Computed values

Sc4IrZn3 [P4/mmm, no. 123] by DFT (r2SCAN) → mean Bader charge (Sc) 1.50 e, mean Bader charge (Ir) -1.99 e, mean Bader charge (Zn) -1.34 e
Co6AlSi [P4/mmm, no. 123] by DFT (r2SCAN) → elastic constant (C11) 382 GPa, elastic constant (C12) 77.5 GPa, elastic constant (C13) 166 GPa, elastic constant (C33) 288 GPa, elastic constant (C44) 150 GPa, elastic constant (C66) 61.1 GPa
LaGdS3 [Pnma, no. 62] by DFT (r2SCAN) → net moment 0.00 μB per atom
ScPd2ZnAl2 [P-3m1, no. 164] by DFT (r2SCAN) → reflectance (450 nm) 44 %, reflectance (550 nm) 52 %, reflectance (633 nm) 63 %, reflectance (650 nm) 64 %